At the DFT (r2SCAN) level, Ca6SeTe5 in C2/m shows a unit-cell edge length a of 7.729 Å, a cell parameter along the b axis of 13.38 Å and a c lattice constant of 7.724 Å.
At the BEEF-vdW level, a neutral In vacancy in IrZnIn2 in P63/mmc (32-atom cell) shows a mean density of states in a window of roughly ±0.4 eV centred on EF of 0.317 states/eV per atom.
According to BEEF-vdW, zinc replacing nickel in CaNi4Ga8 in #12 (1/8 substitution) (remark: doubtful: it includes the strain energy of another functional's geometry) has a ΔE_sub of 0.98 eV.
According to OFR2, Au substituting for Ta in D022 TaAl3 in I4/mmm (1 in 9) has a mean density of states in a window of roughly ±0.4 eV centred on EF of 0.225 states/eV per atom.